| crystal | space group | functional | calculated optical absorption onset relative to E_g [eV] | direct-transition absorption onset at α = 10 × 10⁴ cm⁻¹ [eV] | direct-transition absorption coefficient α(589 nm) [per μm] | theoretical maximum power conversion efficiency of a 0.5 μm thick solar cell from direct absorption [%] |
|---|---|---|---|---|---|---|
| Ba6PdSe5 | C2/m | r²SCAN+rVV10 shifted to the HSE06 gap | 0.11 | 2.29 | 0.00 | 16.8 |
| VCs₂Br₄Cl₂ | Fmmm | r²SCAN+U+rVV10 shifted to the HSE06 gap | 0.46 | 2.14 | 4.7 | 17.6 |
| U₂PaRb₂S₆ | C2/m | r²SCAN+rVV10 shifted to the HSE06 gap | 0.02 | 1.00 | 13 | 27.7 |
| C₈H₆Br₂O₄ | P2₁/c | r²SCAN+rVV10 shifted to the HSE06 gap | 0.19 | 2.92 | 0.00 | 13.7 |
| Tl3AsS3 | R3m | r²SCAN+rVV10 shifted to the HSE06 gap | 0.14 | 2.58 | 6.5 | 27.7 |
| In₂Ba₃As₄ | Pnnm | r²SCAN+rVV10 shifted to the HSE06 gap | 0.27 | 2.02 | 11 | 20.9 |
| Sn₂CaS₅ | P1̄ | r²SCAN+rVV10 shifted to the HSE06 gap | 0.07 | 2.48 | 2.4 | 24.7 |
| RbCeHgTe3 | Cmcm | r²SCAN+rVV10 shifted to the HSE06 gap | 0.71 | 3.04 | 0.39 | 9.8 |
| Zr₄Sr₃BaSe₁₂ | Pm | r²SCAN+rVV10 shifted to the HSE06 gap | 0.70 | 2.34 | 6.2 | 16.5 |
| ScCuBi₂Se₅ | Cmc2₁ | r²SCAN+rVV10 shifted to the HSE06 gap | 0.37 | 2.16 | 9.2 | 21.9 |
| α-WO₃ | P4/nmm | r²SCAN shifted to the HSE06 gap | 1.11 | 2.95 | 0.0081 | 6.7 |
| Y₂Rb₂Te₃S | P3m1 | r²SCAN shifted to the HSE06 gap with spin–orbit coupling | 1.03 | 2.72 | 0.00 | 6.3 |